formula & system & functional & remark & result \\
\hline
OH-terminated amorphous HfO$_{2}$ (6.7 OH nm⁻²) & reaction O-H* + Hf(NMe2)4 → O-Hf(NMe2)3* + HNMe2 (Hf(NMe2)4 = tetrakis(dimethylamido)hafnium) at a full inhibitor layer of p-toluidine (bound by toluidine + OH* → C7H8N* + H2O; 4.2 per nm²), less one molecule per cell,, 1.19 nm² cell & ωB97M-V//r2SCAN+rVV10 & not checked against measurements; from a constrained structure, not a true saddle; one patch of a glass that a learned potential made & saddle-point energy relative to the isolated reactants 1.60 eV; surface reaction barrier starting from the adsorbed state 2.73 eV; shift of the transition-state energy by the inhibitor, inhibited less uninhibited surface, each at its best site 3.73 eV \\
bare W(110) surface & reaction Hf(MeCp)2Me2 → C14H19Hf* + H* (by C-H scission; Hf(MeCp)2Me2 = dimethylbis(methylcyclopentadienyl)hafnium) at a full inhibitor layer of aniline (bound by aniline → C6H6N* + ½ H2; 2.7 per nm²), less one molecule per cell,, 1.48 nm² cell, gas at 10 Pa & transition-state theory on r2SCAN+rVV10 & not checked against measurements; assumes that the H is carried off; with estimated vibrations & log10 of the net turnover frequency in s⁻¹ at 150 °C, neglecting competing reactions 4.1; log10 of the net turnover frequency in s⁻¹ at 250 °C, neglecting competing reactions 4.1; log10 of the net turnover frequency in s⁻¹ at 350 °C, neglecting competing reactions 3.9 \\
amorphous Ta$_{2}$O$_{5}$ (4.7 OH per nm²) that has undergone O-H* + MoOF$_{4}$ → O-MoOF$_{3}$* + HF & H2 adsorbed, 1.27 nm² cell, gas at 10 Pa & transition-state theory on HSE06-D3(BJ)//r2SCAN+rVV10 & not checked against measurements; one patch of a glass that a learned potential made; the precursor's own reaction is doubtful; the slab has a lower form & base-10 logarithm of the equilibrium fractional coverage of the intact adsorbate at 250 °C, without reactions -7.0 \\
a-Al$_{2}$O$_{3}$ at 7.2 OH nm⁻² with surface-bound O-Ru(EtCp)* from the Ru(EtCp)(pyrrolyl) + O-H* ligand-exchange step with pyrrole elimination & H2 adsorbed, 1.11 nm² cell, gas at 10 Pa & transition-state theory on optB88-vdW//r2SCAN+rVV10 & not checked against measurements; one patch of a glass that a learned potential made; the precursor's own reaction is doubtful; the reference surface relaxed to a lower form; the slab has a lower form & base-10 logarithm of the equilibrium fractional coverage of the intact adsorbate at 250 °C, without reactions -9.6 \\
a-WO$_{3}$ with 4.1 OH/nm² (W native oxide model) & reaction O-H* + Hf(NMe2)4 → O-Hf(NMe2)3* + HNMe2 (Hf(NMe2)4 = tetrakis(dimethylamido)hafnium) at a full inhibitor layer of butylphosphonic acid (bound by BuPO3H2 + OH* → PC4H10O3* + H2O; 1.4 per nm²), 1.46 nm² cell & rev-vdW-DF2//r2SCAN+rVV10 & not checked against measurements; a higher saddle may lie on the way; an unconfirmed saddle; may be too low, as electrons probably enter the slab's coarsely sampled conduction band; one patch of a glass that a learned potential made & saddle-point energy relative to the isolated reactants -0.51 eV; shift of the transition-state energy by the inhibitor, inhibited less uninhibited surface, each at its best site 0.59 eV \\
amorphous SiO2 with 4.1 OH per nm² & MoO2Cl2 adsorbed on a full inhibitor layer of benzoic acid (bound by PhCOOH + OH* → C7H5O2* + H2O; 3.4 per nm²), 1.45 nm² cell & r2SCAN+rVV10 & not checked against measurements; one patch of a glass that a learned potential made; the slab has a lower form & non-dissociative adsorption energy (negative if bound) -0.48 eV \\
Ru(0001) precovered with one monolayer of H in threefold fcc hollows & tetrakis(ethylmethylamido)hafnium adsorbed, 1.01 nm² cell & r2SCAN+rVV10 & crowded by its periodic images & Δμ per cell on adsorption (positive for positive end outward) 0.41 e Å; work-function shift on adsorption -0.74 eV; zero-point vibrational energy correction to E$_{ads}$ 0.00 eV; harmonic adsorption entropy at 250 °C and 1 bar -220 J/(mol K) \\
bare Mo(110) & reaction MoO2Cl2 → MoO2Cl* + Cl* at a full inhibitor layer of (dimethylamino)dimethyl(octyl)silane (bound by SiMe2(nOct)(NMe2) → SiC12H28N* + ½ H2; 2.6 per nm²), 1.54 nm² cell, gas at 10 Pa & transition-state theory on r2SCAN+rVV10 & not checked against measurements; from a constrained structure, not a true saddle; other bonds change too; the adsorbed precursor is ionized, so this holds only at about one per cell; the inhibitors move aside, over an unknown barrier; the top may be a constrained point on the way into the layer; with estimated vibrations & log10 of the net turnover frequency in s⁻¹ at 250 °C, neglecting competing reactions -3.2; log10 of the net turnover frequency in s⁻¹ at 400 °C, neglecting competing reactions -2.5; log10 of the net turnover frequency in s⁻¹ at 550 °C, neglecting competing reactions -2.1 \\
clean TiN(100) & reaction Si2Cl6 → SiCl3* + SiCl3* at a full inhibitor layer of butanethiol (bound by BuSH → C4H9S* + ½ H2; 5.6 per nm²), less one molecule per cell,, 1.78 nm² cell, gas at 10 Pa & transition-state theory on rev-vdW-DF2//r2SCAN+rVV10 & not checked against measurements; from a constrained structure, not a true saddle; the reference layer relaxed to a lower form; with estimated vibrations & base-10 logarithm of the unimolecular rate constant from the adsorbed state in s⁻¹ at 400 °C -13.9 \\
clean TiC(100) & reaction [C4H9S]* + Hf(NMe2)4 → NMe2* + [C4H9S]Hf(NMe2)3 (Hf(NMe2)4 = tetrakis(dimethylamido)hafnium) at a full inhibitor layer of butanethiol (bound by BuSH → C4H9S* + H*; 2.5 per nm²), 1.21 nm² cell, gas at 10 Pa & transition-state theory on optB88-vdW//r2SCAN+rVV10 & not checked against measurements; from a constrained structure, not a true saddle; the separated products may be too high; the true top may be higher; with estimated vibrations & log10 of the net turnover frequency in s⁻¹ at 150 °C, neglecting competing reactions -6.6; log10 of the net turnover frequency in s⁻¹ at 250 °C, neglecting competing reactions -6.4; log10 of the net turnover frequency in s⁻¹ at 350 °C, neglecting competing reactions -6.3 \\
amorphous Si3N4 with 4.3 NH2 and 4.3 NH per nm², carrying the product of CoCp(CO)2 → Co(C5H5)(CO)* + CO & reaction Co(C5H5)(CO)* + H2 → CoH(CO)* + CpH, 1.16 nm² cell & rev-vdW-DF2//r2SCAN+rVV10 & not checked against measurements; its edge-sharing tetrahedra may be unusually reactive; one patch of a glass that a learned potential made; the precursor's own reaction is doubtful; the reference surface relaxed to a lower form; the slab has a lower form & reaction energy with the products still adsorbed, referenced to the separated reactants 1.53 eV; ΔE$_{r}$ for non-interacting reactants going to non-interacting products 2.07 eV; reaction energy including product desorption, relative to the separated reactants, with the surface annealed 1.17 eV; product desorption energy 0.54 eV \\
bare Pt(111) & (ethylcyclopentadienyl)(pyrrolyl)ruthenium adsorbed, 1.07 nm² cell & optB88-vdW//r2SCAN+rVV10 & not checked against measurements; a lower, reacted state exists; its electronic state is in doubt & non-dissociative adsorption energy (negative if bound) -2.10 eV \\
AlN(0001) (3 NH$_{2}$ + 1 NH$_{3}$ on every four surface Al atoms) with the surface product of N-H* + MoO$_{2}$Br$_{2}$ → N-MoO$_{2}$Br* + HBr & H2 adsorbed, 1.00 nm² cell & optB88-vdW//r2SCAN+rVV10 & not checked against measurements; the polar slab has an unscreened field; the precursor's own reaction is doubtful & non-dissociative adsorption energy (negative if bound) -0.11 eV \\
bare Cu(111) surface & dicarbonyl(cyclopentadienyl)cobalt adsorbed on a full inhibitor layer of butanethiol (bound by BuSH → C4H9S* + ½ H2; 6.1 per nm²), 1.48 nm² cell & optB88-vdW//r2SCAN+rVV10 & not checked against measurements & non-dissociative adsorption energy (negative if bound) -0.53 eV \\
hydroxylated monoclinic ZrO2(-111), with 4.5 bridging OH per nm², carrying the product of O-H* + Ru(cymene)(chd) → O-Ru(cymene)(chd·H)* & H2 adsorbed, 1.33 nm² cell, gas at 10 Pa & transition-state theory on optB88-vdW//r2SCAN+rVV10 & not checked against measurements & base-10 logarithm of the equilibrium fractional coverage of the intact adsorbate at 250 °C, without reactions -8.8 \\
clean NiAl(110) & reaction Ru(EtCp)2 → Ru(EtCp)* + EtCp* (Ru(EtCp)2 = bis(ethylcyclopentadienyl)ruthenium), 0.92 nm² cell & optB88-vdW//r2SCAN+rVV10 & not checked against measurements & reaction energy to the adsorbed products relative to the separated reactants (annealed surface) -0.40 eV \\
non-crystalline RuO$_{2}$ skin on Ru(0001) carrying 3.8 OH groups per nm² (native oxide of ruthenium, modelled) & reaction Ru(EtCp)2 → C14H17Ru* + H* (by C-H scission; Ru(EtCp)2 = bis(ethylcyclopentadienyl)ruthenium) at a full inhibitor layer of butylphosphonic acid (bound by BuPO3H2 + OH* → PC4H10O3* + H2O; 3.8 per nm²), 1.57 nm² cell & optB88-vdW//r2SCAN+rVV10 & not checked against measurements; its electronic state is in doubt; one patch of a glass that a learned potential made & saddle-point energy relative to the isolated reactants 1.59 eV; surface reaction barrier starting from the adsorbed state 2.72 eV; shift of the transition-state energy by the inhibitor, inhibited less uninhibited surface, each at its best site 2.12 eV; reaction energy with the products still adsorbed, referenced to the separated reactants 1.34 eV \\
Si$_{0.5}$Ge$_{0.5}$(100) with OH on each dimer's Si and H on its Ge, on alternate sides of the row & reaction O-H* + Hf(NMe2)4 → O-Hf(NMe2)3* + HNMe2 (Hf(NMe2)4 = tetrakis(dimethylamido)hafnium) at a full inhibitor layer of (dimethylamino)trimethylsilane (bound by SiMe3(NMe2) + H* → SiC3H9* + C2H7N; 3.3 per nm²), less one molecule per cell,, 1.22 nm² cell & rev-vdW-DF2//r2SCAN+rVV10 & not checked against measurements; from a constrained structure, not a true saddle; one random arrangement of the alloy & saddle-point energy relative to the isolated reactants -0.45 eV; surface reaction barrier starting from the adsorbed state 0.18 eV \\
Si(100)-(2×1), with one H on each dimer atom, carrying the product of Si-H* + Ru(tmm)(CO)3 → Si-Ru(CO)3(tmm·H)* & reaction Ru(CO)3(tmm·H)* + H2 → Ru(CO)2(tmm·H)(H2)* + CO, 1.18 nm² cell, gas at 10 Pa & transition-state theory on rev-vdW-DF2//r2SCAN+rVV10 & not checked against measurements; from a constrained structure, not a true saddle; the precursor's own reaction is doubtful; with estimated vibrations & log10 of the net turnover frequency in s⁻¹ at 150 °C, neglecting competing reactions -13.1; log10 of the net turnover frequency in s⁻¹ at 250 °C, neglecting competing reactions -9.9; log10 of the net turnover frequency in s⁻¹ at 350 °C, neglecting competing reactions -7.8; log10 of the net turnover frequency in s⁻¹ at 450 °C, neglecting competing reactions -6.2 \\
bare c-TaN(100) (distorted) & MoO2Cl2 adsorbed on a full inhibitor layer of pyridine (bound by pyridine → C5H4N* + ½ H2; 5.2 per nm²), 1.54 nm² cell, gas at 10 Pa & transition-state theory on optB88-vdW//r2SCAN+rVV10 & not checked against measurements; the adsorbed precursor is ionized, so this holds only at about one per cell; the ideal slab's distortion is peculiar to this cell; the reference layer relaxed to a lower form; with estimated vibrations & base-10 logarithm of the equilibrium fractional coverage of the intact adsorbate at 400 °C, without reactions -4.3 \\